Calculations on a neutral interstitial Xe atom in NbCl3Br in C2/m (30-atom host supercell) with DFT-LDA yield a calculated maximum bandgap in the neighbourhood of the Fermi energy of 0.692 eV and a calculated occupied-unoccupied gap of 0.692 eV.

With HISS, we obtain for EuGa(0 0 1) surface in C2/m (5.2 Å thick) (remark: doubtful: it includes the strain energy of another functional's geometry) a surface energy γ of 0.5 J m-2.

With GGA-PBEsol, we obtain for La3Zn2Ga(1 0 0) surface in Cmmm (10.5 Å thick) an average DOS within approximately ±0.2 eV of the Fermi level of 0.843 states/eV per atom.

With CHGNet 0.3.0+D3(BJ) (machine-learned potential), we obtain for K2PdF4 in C2/m a V/N of 17 Å^3/atom.

Calculations on a (110) film of SrCaSn (thickness ~11 Å, Mg replacing the outermost Ca atoms) with HSE yield an ionization potential (IP) of 3.6 eV.

Calculations on SiGe3S8 in I-42m with rev-vdW-DF2 yield a bulk modulus B of 33 GPa.

Calculations on a Pd atom occupying an Al lattice site (next to 8 Al and 4 Ti) in HfGa2-type TiAl2 (1/16 substitution) with r2SCAN+rVV10 yield an average DOS within approximately ±0.4 eV of the Fermi level of 0.440 states/eV per atom.

With GGA-PBEsol, we obtain for Ca4Pt3(10-11) surface in R-3m (12.4 Å thick) an average DOS within approximately ±0.2 eV of the Fermi level of 0.417 states/eV per atom.

Calculations on a (010) film of In5Ge (thickness ~8 Å, Ga replacing the outermost In atoms) with DFT-LDA (remark: doubtful) yield an average DOS within approximately ±0.2 eV of the Fermi level of 0.423 states/eV per atom.

With HSE, we obtain for a Pb atom occupying a Mg lattice site in MgSiO3 perovskite (1/8 substitution) a ΔE_sub of 7.3 eV.

With GGA-PBEsol, we obtain for a S atom occupying a Se lattice site (site 2 of 3) in SrPSe3 in P21/c (1/24 substitution) a ΔE_sub of -0.3 eV.

With DFT-LDA, we obtain for an As atom occupying a S lattice site (site 2 of 3) in Ge8S3Se5 in Pm (1/6 substitution) (remark: doubtful: it includes the strain energy of another functional's geometry) a ΔE_sub of 1.5 eV.

With r²SCAN, we obtain for Ti5MnPt6(0 0 1) surface in Immm (11.8 Å thick) (remark: doubtful) an average DOS within approximately ±0.2 eV of the Fermi level of 0.803 states/eV per atom, a spin polarization near the Fermi level of -4.62 % and a largest on-site spin moment of 4.050 μ_B.

Calculations on Sb substituting for Se (next to 1 Cd and 3 Hg) in Cd2Hg2Se3Te in P3m1 (1 in 12) with r²SCAN yield a cell length a of 4.425 angstrom, a length of lattice vector c of 14.63 angstrom, a mean dopant–neighbour distance over the 4 closest atoms of 2.726 angstrom and a lattice volume change on a per-atom basis of 0.819 %.

Calculations on Pb substituting for Sr in Sr2CaInN in P4/mmm (1 in 16) with HSE (remark: doubtful: it includes the strain energy of another functional's geometry) yield a ΔE_sub of 1.0 eV.

With r2SCAN+SOC, we obtain for Au2CuZn4 in R-3m an average DOS within approximately ±0.2 eV of the Fermi level of 0.260 states/eV per atom.

Calculations on C49 HfGe2(1 0 0) surface (5.7 Å thick) with HSE (remark: doubtful: it includes the strain energy of another functional's geometry) yield a surface energy γ of 1.8 J m-2.

Calculations on Tl2HSBr(1 0 0) surface in P21/m (18.0 Å thick) with N12 yield an ionization potential (IP) of 4.7 eV.

Calculations on a sheet of ε-InSe (thickness of 3 layers) with r2SCAN+D3(BJ) yield an energy of cleavage of 0.3 J m-2.

With GGA-PBEsol, we obtain for a Mg atom occupying a Si lattice site in Co2AlSi2 in P-3m1 (25% Mg substitution) an average DOS within approximately ±0.4 eV of the Fermi level of 0.638 states/eV per atom.

With r²SCAN, we obtain for SnGe2STe2 in Pm a cell length a of 7.513 angstrom, a lattice parameter b of 4.130 angstrom and a length of lattice vector c of 11.04 angstrom.

With AM05, we obtain for Pb substituting for Sb in Y5Sb3 in P63/mcm (1 in 12) an average DOS within approximately ±0.4 eV of the Fermi level of 0.798 states/eV per atom.

With r2SCAN+rVV10, we obtain for GeSi5(0 1 0) surface in P21/m (hydrogen-terminated film, 7.7 Å thick) an electron affinity of 3.4 eV.

Calculations on post-perovskite NaCoF3(1 1 0) surface (11.4 Å thick) with r²SCAN yield a largest on-site spin moment of 2.687 μ_B.

With HSE12s, we obtain for an In atom occupying a Ga lattice site (next to 8 Ga and 4 La) in LaScGa6 in P4/mmm (1/24 substitution) an average DOS within approximately ±0.4 eV of the Fermi level of 0.373 states/eV per atom.

With GGA-PBEsol, we obtain for IrAsTe in Pca21 a V/N of 20 Å^3/atom.

With SOGGA, we obtain for H substituting for O in NiO in Fm-3m (1 in 16) (remark: not the ground state; doubtful: the moment doesn't fit the electron count, so bands are partly filled on this k-mesh) a net magnetic moment of the simulation cell (spin only) of 23.53 μ_B and a largest on-site spin moment of 1.323 μ_B.

With MACE-MPA-0 (machine-learned potential), we obtain for Dy3PdIn5 in P-62m a G_VRH of 34.17 GPa, an E_VRH of 86.35 GPa, a c11 of 100.5 GPa, a c12 of 37.36 GPa, a c13 of 47.30 GPa and a c33 of 83.60 GPa.

With r²SCAN, we obtain for a neutral interstitial H atom in YRuP in P-62m (27-atom host supercell) a maximum host-atom displacement of 0.211 angstrom.

Calculations on a Pb atom occupying a Cu lattice site in BaCu2O2 in I41/amd (1/12 substitution) with r2SCAN+rVV10 (remark: doubtful) yield a net magnetic moment of the simulation cell (spin only) of 0.334 μ_B and a largest on-site spin moment of 0.051 μ_B.

Calculations on a Bi atom occupying a Ge lattice site in La3Al4Ge2 in C2/m (1/6 substitution) with PET-OMAD-S (machine-learned potential) yield a ΔE_sub of 0.8 eV.

With HSE, we obtain for NiSbAs(0 1 0) surface in Pmn21 (9.8 Å thick) (remark: doubtful) an E_vac − E_F of 4.6 eV.